Computed values

1. Pd<sub>2</sub>Au<sub>3</sub>Bi<sub>2</sub>Si<sub>3</sub> (space group No. 10): DFT-PBEsol volume 19.2 Å³ per atom
2. ordered Cd<sub>0.5</sub>Mg<sub>0.5</sub>S<sub>0.5</sub>Se<sub>0.5</sub> (space group No. 156): DFT-PBEsol volume 25.3 Å³ per atom